Simulation summary

Q: What does r²SCAN give for Ni2NbIn (Fm-3m)?
A: The B0 is 183 GPa.

Task: estimate the r2SCAN+rVV10 result for NaCrTi2O6 (C2/m).
Answer: E_f -2.90 eV atom⁻¹

Task: estimate the PBE result for tetragonal Cs2Cu2TiS4 (No. 132).
Answer: E_f -1.08 eV atom⁻¹

Q: What does GW (G0W0 from r2SCAN) give for cubic CaO (No. 221)?
A: The calculated band-gap energy is 5.46 eV.
As measured, CaO (rocksalt, Fm-3m) has a band gap of 6.9 eV.